compound; space group; system; functional; remark; result
Ga on Si's site near the interface of amorphous SiO2 on amorphous InGaZnO4; -; 5.7 Å into the amorphous SiO2 from interface 1, at a site bonded to 4 O; HISS; "one site in one model; involves a charge at which the stack's own anions bond to each other; the same calculation in HSE06 missed its lab check"; Hubbard U of the defect level, U_eff, with q = 0 as the middle charge state 0.59 eV
beta-SiC; -; substitutional manganese on the silicon site, 3C polytype, charge +1, spin 1, about Td symmetry, nucleus: Mn with 4 C at 1.92 Å, part of the defect and with the most spin; DD-PBE0 on HSE06 geometries; "transition-metal guests' couplings missed their lab check; may be spin-contaminated; the orbital term is left out, and may be large"; "isotropic part of the manganese-55 hyperfine interaction -70.7 MHz; ⁵⁵Mn anisotropic hyperfine coupling b (A∥ = a + 2b) 0.00 MHz"
a-In-Ga-O (cation ratio In:Ga = 1:5); -; "O atom (bonded to 3 Ga; 3.03 Å from the defect) at an O vacancy holding one H (charge +1; as H on metal; the missing O was bonded to 1 In and 2 Ga; nearest metals Ga at 1.9 Å, Ga at 2.1 Å, In at 2.2 Å, Ga at 3.6 Å and Ga at 3.6 Å)"; HSE06 on r2SCAN geometries; "such values missed their lab check; a learned potential made the glass; the sign means little, as η is near 1"; ¹⁷O quadrupole coupling C_Q (eQV_zz/h) -4.67 MHz
h-BN; P63/mmc; silicon–magnesium complex (Si_B–Mg_B), at the measured lattice, charge +1, spin 1/2, about C1 symmetry, nucleus: N with 3 B at 1.43 to 1.45 Å, 2.39 Å from the atom with the most spin; HSE06 hybrid DFT; -; local p-channel spin population (PAW-sphere projection) 0.033 electrons
hydroxylated monoclinic-phase ZrO2 (-111), bridging OH density 4.5 per nm²; -; ordered monolayer of the silanetriol C4H12O3Si (O-H* + R-Si(OH)3 → O-Si(OH)2R* + H2O, R = butyl), surface density 2.25 molecules per nm², 1 in each cell; optB88-vdW on rev-vdW-DF2 geometries; "this kind of calculation missed its lab check; such changes were mostly too negative; the silanes aren't cross-linked; protons moved, so the layer isn't quite the equation's product; includes a rearrangement of the surface"; Φ_coated − Φ_uncoated (step in E_vac at zero band bending) -0.70 eV
Ru2Al3; I4/mmm; B_i migration, along the fastest axis, parallel to the (001) plane, B2H6 and H2 partial pressures of 1 bar each, dilute-solution approximation, compound formation neglected; r2SCAN+rVV10 + harmonic transition-state theory on rescaled r2SCAN geometries and vibrations; "not checked against measurements; beyond the dilute limit, so only a formal value"; "base-10 logarithm of the permeability in atoms per meter per second at 400 °C 7.2; base-10 logarithm of the permeability in atoms per meter per second at 800 °C 14.8"
beta-Ga2O3; C2/m; chlorine–beryllium complex (Cl_O–Be_Ga), charge +1, spin 1/2, on the Ga site with 4 O at a mean 1.84 Å and the O site with 3 Ga at a mean 1.91 Å, about C1 symmetry, nucleus: O with 3 Ga at 1.88 to 2.03 Å, 2.31 Å from the atom with the most spin; r2SCAN on HSE06 geometries; -; "¹⁷O NQCC -1.14 MHz; site spin magnetisation (Voronoi-cell integration) 0.332 electrons"
bare Ru(0001); -; "C atom (bonded to 3 H and Si; one of 3 alike) of intact adsorbed SiMe3(NEt2), coverage 0.99 per nm²"; r2SCAN ΔSCF on r2SCAN+rVV10 geometries; "not checked against measurements; the hole is probably overscreened in this small cell; a charge-transfer final state, so the main line may lie higher"; core-level C 1s binding-energy shift (relative to C bonded to 3 H and Si in gaseous SiMe3(NEt2), after adding the adsorbate-free surface's work function) 0.58 eV
Mo2N; I41/amd; isolated [110] nanowire with a diameter of 0.48 nm, made, 9 atoms/cell, cell formula Mo6N3; PBEsol on rescaled r2SCAN geometries; "partly reconstructed from the ideal cut; functionals differ widely on its moments"; density of states at the Fermi level 0.327 states/(eV atom)
a regular Si-Si bond with added 2 F near the interface of Si4O5N2 on Si(001); -; 0.1 Å into the amorphous Si4O5N2 from interface 2; r2SCAN meta-GGA; "one site in one model; one charge is only metastable; the same calculation in HSE06 missed its lab check"; (+2/0) charge transition level above the Si VBM -0.74 eV
CH3CH2CH2CH3* on Co/Si-terminated CoSi2(110); -; -; optB88-vdW//rev-vdW-DF2; the same calculation in rev-vdW-DF2 missed its lab check; "surface binding energy of the adsorbate, Eb (negative if bound) -0.54 eV; E_form using CH4 gas and H2 gas as references 1.42 eV"
solid Sn(S2CNEt2)4; -; 2 formula units per primitive cell of the C2/c molecular crystal; r2SCAN+rVV10//rev-vdW-DF2; the same calculation in rev-vdW-DF2 missed its lab check on differences between like compounds; "ΔE_sub (static, no vibrations) 259.8 kJ/mol; molar sublimation enthalpy Δ_subH_m(298 K) 255.7 kJ/mol"
F_O in amorphous In-Ga-Zn-O (In:Ga:Zn = 1:2:1); -; -; HISS; "a learned potential made the glass; not checked against measurements; the sites that gave a value needn't be typical"; standard deviation over sites of the Fermi level, counted upwards from the conduction band minimum, at which the ion takes two electrons and parts into a neutral O vacancy and a distant ion (charge +1) 0.26 eV
β-Si3N4(0001) covered with NH2 (6.0 nm⁻²) and NH (6.0 nm⁻²); -; loss peak (mostly the scissor of NH2 bonded to Si) in the infrared difference spectrum (after less before, reacting groups only, field normal to the surface, 20 cm-1 line width) of the step N-H* + Si(nPr)(OMe)3 → N-Si(nPr)(OMe)2* + MeOH, slab model with a cell area of 1.5 nm²; r2SCAN+rVV10; "not checked against measurements; the product may have lower forms"; lost infrared intensity, normalised to one cell and quoted for a single line of matching height 67 km/mol
a-Ga-Zn-O (cation ratio Ga:Zn = 1:1); -; "O atom (neighbours Ga at 1.86 Å (which has 5 O), Zn at 1.93 Å (4 O), Zn at 1.95 Å (5 O); 3.22 Å from the defect) at an O vacancy (charge +2; the missing O was bonded to 1 Ga and 3 Zn; nearest metals Ga at 2.5 Å, Zn at 2.6 Å, Zn at 2.7 Å, Zn at 2.8 Å and Ga at 3.6 Å), 1 eV broadening applied, energy calibrant: measured ZnO peak"; r2SCAN with half a core hole; "such values missed their lab check; a learned potential made the glass; includes a lasting rearrangement of the glass"; "O K-edge absorption threshold (taken at a cross-section of 0.25 Mb) 532.12 eV; center of mass of the O K-edge XAS spectrum between 528 and 548 eV 538.95 eV; O K-edge XANES peak energy (peak 1 of 4) 534.1 eV; O K-edge NEXAFS peak energy (2nd peak out of 4) 537.3 eV; O K-edge absorption peak energy (3rd of 4 peaks) 543.7 eV; O K-edge XANES peak energy (peak 4 of 4) 547.0 eV"
Si on Ga's site with added H near the interface of Si3N4 on the polar faces of GaN; -; 0.8 Å into the GaN from interface 1, the Ga face, (0001), of GaN against Si3N4; HSE06 hybrid DFT; one site in one model; "net magnetic moment (spin only) in charge state +1 1 Bohr magnetons; highest Hirshfeld atomic spin density, on Ga, q = +1 0.37 Bohr magnetons"
low-cristobalite SiO2(101) (single-silanol coverage: 4.9 nm⁻²); -; "band of the symmetric Hf-N stretch of N bonded to two C and Hf (mixed with the rock of CH3 bonded to N; symmetric N-C stretch of CH3 bonded to N; one mode per cell) at the reacting site after the step Mg-O-H* + Hf(NMe2)4 → Mg-O-Hf(NMe2)3* + HNMe2 (earlier: MgCp2 binds at O-H and loses Cp as CpH, then H2O replaces the grafted group's Cp with OH, releasing CpH), slab model with a cell area of 1.6 nm²"; DFT (PBEsol); the product may have lower forms; ⟨d⟩ of the stretching bonds 2.037 Å
ZrSiO4; I41/amd; Pd on Si's site; r2SCAN meta-GGA; the spin is unsure; "unpaired electron count at charge +2 0.0; unpaired electron count at charge +1 1; unpaired electron count at charge 0 0.0; unpaired electron count at charge -1 1; unpaired electron count at charge -2 0.0; unpaired electron count at charge -3 1"
gas-phase ligand-exchange reaction HfH3(CH3O) + SiH4 → HfH4 + SiH3OCH3; -; -; ωB97X-D3(BJ); -; "distance between the newly bonded Hf and H atoms in the first product 1.85 Å; Mayer bond order of the first product's new hafnium–hydrogen bond 0.96; Hirshfeld charge of Hf in the first product 0.76 e; distance between the newly bonded Si and O atoms in the second product 1.65 Å; Mayer bond order (MBO) of the newly formed Si–O bond in the second product 1.13; q(Si) (Hirshfeld, second product) 0.38 e"
the reaction Si3H8* → SiH3SiH2SiH2* + H* on Si-terminated IrSi(011) (axes b < a < c) precovered with 8.9 Cl per nm²; -; 1.57 nm² cell; RPBE//rev-vdW-DF2; "the saddle has no imaginary mode on a rigid slab; any barrier to entering the layer is left out; DFT didn't follow the whole path"; apparent activation energy relative to the gas-phase reactant 1.41 eV
rhombohedral LiNbO3; R3c; substitutional bismuth on the lithium site; DD-RSH-CAM; spin-orbit coupling matters here, and is left out; "charge-state transition level (+4/+2) referenced to the VBM 2.73 eV; charge-state transition level (+4/+2) under the CBM 3.47 eV"
V_O in amorphous Al-Sn-Zn-O (Al:Sn:Zn = 1:2:4 at. ratio); -; site-averaged value; DD-PBE0 + transition-state theory with r2SCAN prefactors; "a learned potential made the glass; not checked against measurements"; "log10 of the vacancy hop rate (s⁻¹), lowest-barrier hop, charge state +2, 100 °C 3.9; log10 of the vacancy hop rate (s⁻¹), lowest-barrier hop, charge state +2, 250 °C 6.5; log10 of the vacancy hop rate (s⁻¹), lowest-barrier hop, charge state +2, 400 °C 8.0"
amorphous 1:3:6 indium-gallium-zinc oxide; -; "O atom (bonded to 1 Ga and 2 Zn; 3.01 Å from the defect) (the lower in coupling of 2 such) at an O vacancy holding one H (charge -1; as H on metal; the missing O was bonded to 1 Ga and 2 Zn; nearest metals Ga at 1.8 Å, Zn at 1.9 Å, Zn at 2.5 Å, Ga at 2.9 Å and Zn at 3.4 Å)"; r2SCAN meta-GGA; "such values missed their lab check; a learned potential made the glass; it may ionize in a larger cell; metals trap two of the electrons, and in HSE06 such forms are almost never as stable as charge +1"; "¹⁷O quadrupole coupling C_Q (eQV_zz/h) -3.84 MHz; quadrupolar asymmetry parameter ηQ 0.64"
Si-Si bond cleavage in Si(OH)3-SiF3 (a cluster model of silicon) by F⁻ in aqueous solution; -; 3 additional explicit water molecules, 1 M etchant, associative mechanism; PBE0-D3(BJ)/SMD//B3LYP-D4; this method missed its lab check; "G(reactant complex) − G(separated reactants) at 25 °C -1.1 kJ/mol; relative Gibbs energy of TS1 (Si-F formation, 25 °C, separated reactants taken as zero) 28.3 kJ/mol; ΔG of the first intermediate (adduct) vs. separated reactants at 25 °C -7.6 kJ/mol; free energy of the second transition state (Si–Si bond breaking) with respect to the isolated reactants at 25 °C 14.7 kJ/mol; ΔG of the second intermediate vs. separated reactants (bond broken, new group bound to the center, 25 °C) -16.1 kJ/mol; Gibbs free energy of TS3 (Si–O bond formation with H transfer) relative to the separated reactants at 25 °C -16.5 kJ/mol"